Computed values

high-pressure clinoenstatite (MgSiO3) (C2/c), Fe substituting for Si, 12.5% Fe
functional: r²SCAN
computed gap between filled and empty levels: 0.976 eV

orthorhombic I (#63), neutral monovacancy (V_I) (site 2 of 2), 32-site supercell
functional: HSE06+D3(BJ)
computed gap between filled and empty levels: 0.000 eV

trigonal Bi2Se2ClI (#156), Ti replacing Bi (Ti_Bi) (6-fold site), sublattice concentration 1/8
functional: DD-r2SCANH
computed gap between filled and empty levels: 1.676 eV
net spin moment of the cell: 1 μB
largest spin moment on one atom: 0.900 μB

monoclinic CuGe2As3 (#9), Si replacing Ge (Si_Ge) (site 1 of 2), sublattice concentration 1/12
functional: r2SCAN+D3(BJ)-ATM
computed gap between filled and empty levels: 0.022 eV